First-principles data

| compound | symmetry | case | method | remark | height of the crossing point above the initial-state minimum in the configuration coordinate diagram, electron capture at q = +2 [eV] | Marcus electron-capture barrier, q = +2 [eV] | classical hole-capture energy barrier from the crossing of the configuration-coordinate curves, initial charge +1 [eV] | nonradiative hole capture barrier in the Marcus approximation, charge state +1 before capture [eV] |
|---|---|---|---|---|---|---|---|---|
| wurtzite ZnO | P63mc | Sb on Zn's site, net spin 1 μB at charge +2 and 0 μB at charge +1 | DD-r²SCAN | one charge is never the lowest (negative U); such barriers missed their lab check, and real ones can be far lower | 0.26 | 0.11 | 0.26 | 0.28 |